Relaxed structures from a DFT study of these cases:
- bulk wurtzite AlN; stress-free
- bulk fcc Pd; stress-free
- a shorted capacitor of wurtzite AlN (0001) between Pd(001) electrodes; 8 cation planes thick, fcc Pd strained to fit the film, abrupt single-domain model

They can include metastable forms, forms that only their symmetry keeps from distorting, and reference structures, such as a clean host or a free molecule. Many lattices were held, and may come from another functional. Learned potentials proposed many of the starting structures, and made any amorphous part.

A periodic stack of film and electrode (56 Al, 56 N and 40 Pd atoms), relaxed in r2SCAN+rVV10 with its third lattice vector free:
152
Lattice="0 5.3705 0 -10.8524 2.6853 0 -4.5516 1.2405 30.2365" pbc="T T T"
Al -7.889 2.664 0.006
Al -4.792 2.671 -0.002
Al -3.223 5.347 0.002
Al -6.317 5.354 0.006
N -7.883 2.673 1.912
N -4.782 2.677 1.907
N -1.677 2.682 1.884
N -9.428 5.365 1.893
N -6.323 5.36 1.913
N -3.224 5.358 1.909
N -10.98 8.04 1.904
Al -1.676 0.888 2.475
Al -9.433 3.572 2.479
Al -6.331 3.569 2.487
Al -3.227 3.57 2.482
Al -10.979 6.255 2.48
Al -7.878 6.255 2.485
Al -4.774 6.256 2.485
N -1.676 0.888 4.377
N -9.43 3.573 4.38
N -6.328 3.57 4.386
N -3.226 3.569 4.382
N -10.98 6.254 4.38
N -7.879 6.255 4.385
N -4.776 6.256 4.385
Al -7.88 2.676 4.96
Al -4.777 2.675 4.963
Al -1.676 2.675 4.963
Al -9.429 5.361 4.964
Al -6.327 5.361 4.963
Al -3.226 5.361 4.959
Al -10.979 8.047 4.957
N -7.878 2.676 6.861
N -4.776 2.676 6.862
N -1.676 2.675 6.862
N -9.428 5.361 6.863
N -6.326 5.361 6.863
N -3.225 5.361 6.86
N -10.978 8.045 6.859
Al -1.675 0.885 7.441
Al -9.428 3.57 7.441
Al -6.327 3.57 7.441
Al -3.226 3.57 7.442
Al -10.978 6.256 7.442
Al -7.877 6.257 7.442
Al -4.775 6.256 7.442
N -1.675 0.886 9.342
N -9.427 3.571 9.342
N -6.326 3.57 9.343
N -3.225 3.57 9.343
N -10.978 6.256 9.342
N -7.877 6.257 9.342
N -4.775 6.256 9.342
Al -7.877 2.676 9.925
Al -4.776 2.675 9.926
Al -1.675 2.675 9.926
Al -9.427 5.361 9.923
Al -6.326 5.361 9.921
Al -3.226 5.361 9.922
Al -10.977 8.046 9.924
N -7.879 2.675 11.827
N -4.778 2.675 11.829
N -12.529 5.361 11.828
N -9.428 5.361 11.824
N -6.328 5.361 11.82
N -3.228 5.361 11.821
N -10.98 8.046 11.824
Al -12.532 3.568 12.406
Al -9.431 3.571 12.406
Al -6.329 3.574 12.406
Al -3.227 3.574 12.407
Al -10.976 6.257 12.407
Al -7.876 6.253 12.406
Al -4.778 6.252 12.405
N -12.533 3.567 14.306
N -9.434 3.572 14.307
N -6.33 3.576 14.307
N -3.225 3.577 14.308
N -4.777 6.25 14.304
N -10.973 6.259 14.308
N -7.873 6.252 14.305
Al -7.882 2.673 14.875
Al -4.778 2.67 14.869
Al -12.525 5.358 14.874
Al -9.422 5.361 14.89
Al -6.324 5.365 14.902
Al -3.229 5.366 14.904
Al -10.985 8.049 14.893
N -7.88 2.681 16.768
N -4.777 2.678 16.754
N -12.527 5.367 16.765
N -9.424 5.371 16.795
N -6.325 5.373 16.817
N -3.229 5.374 16.819
N -10.982 8.058 16.8
Al -6.326 3.55 17.375
Al -9.427 3.568 17.412
Al -3.228 3.55 17.371
Al -10.979 6.251 17.404
Al -12.534 3.594 17.461
Al -7.872 6.274 17.453
Al -4.777 6.287 17.481
Pd -6.105 2.149 19.558
Pd -3.393 2.163 19.558
Pd -11.536 4.871 19.574
Pd -8.826 4.867 19.568
Pd -6.107 4.852 19.558
Pd -3.383 4.868 19.551
Pd -8.811 7.547 19.575
Pd -11.518 7.563 19.565
Pd -12.885 3.535 21.621
Pd -10.17 3.534 21.618
Pd -7.458 3.527 21.598
Pd -4.747 3.527 21.583
Pd -12.892 6.227 21.595
Pd -10.181 6.221 21.616
Pd -7.466 6.209 21.618
Pd -4.748 6.206 21.616
Pd -6.104 2.197 23.628
Pd -14.238 4.889 23.633
Pd -8.822 4.877 23.646
Pd -6.106 4.873 23.632
Pd -14.238 7.563 23.636
Pd -8.819 7.564 23.65
Pd -11.528 4.888 23.652
Pd -11.528 7.567 23.653
Pd -4.744 6.236 25.636
Pd -12.89 3.545 25.665
Pd -10.179 3.538 25.684
Pd -7.467 3.53 25.663
Pd -4.749 3.533 25.654
Pd -12.885 6.224 25.676
Pd -10.167 6.224 25.685
Pd -7.454 6.226 25.653
Pd -6.109 2.203 27.705
Pd -14.227 4.891 27.709
Pd -11.488 4.895 27.724
Pd -8.76 4.891 27.721
Pd -6.09 4.897 27.652
Pd -14.281 7.581 27.682
Pd -11.588 7.578 27.727
Pd -8.848 7.569 27.72
N -4.672 4.814 29.642
N -6.224 2.117 29.749
N -13.992 4.804 29.749
N -10.904 4.81 29.735
N -7.803 4.812 29.683
N -12.406 7.497 29.708
N -9.312 7.493 29.744
Al -6.232 3.916 30.204
Al -13.974 6.601 30.217
Al -4.681 6.582 30.231
